When the vacancy–N complex (V_O–N_O) in cubic Sc₂O₃ (Ia3̄) is calculated with r2SCAN, the lowest energy found relative to the nearest pair (charge +1, 3.64 Å apart) is 0.37 eV, the lowest energy found relative to the nearest pair (charge +1, 3.99 Å apart) is 0.25 eV, the lowest energy found relative to the nearest pair (charge +1, 4.2 Å apart) is 0.23 eV, the lowest energy found relative to the nearest pair (charge +1, 4.24 Å apart) is 0.18 eV, the lowest energy found relative to the nearest pair (charge +1, 4.34 Å apart) is 0.41 eV and the lowest energy found relative to the nearest pair (charge +1, 4.48 Å apart) is 0.48 eV.

When the vacancy–O complex (V_N–O_N) in c-BN is calculated with r2SCAN (remark: O_N–v_N can rearrange into a lower defect), the metastable transition level above valence band (+2/+1) is 2.56 eV and the metastable transition level above valence band (+1/0) is 2.40 eV.

We ran r2SCAN+rVV10 with HSE06 band edges on a H interstitial defect in InKBr₄ (Pnna) (at the chemical potential limit most favorable to the defect) and found that its formation energy with Fermi level at valence band top (charge +1) is -0.56 eV, its formation energy with Fermi level at valence band top (charge 0) is 2.67 eV and its formation energy with Fermi level at valence band top (charge -1) is 4.74 eV.

When a H interstitial defect in stannite-type CdCu₂GeTe₄ (at the chemical potential limit most favorable to the defect) is calculated with r2SCAN+rVV10 with HSE06 band edges, the formation energy with Fermi level in mid gap is 1.74 eV.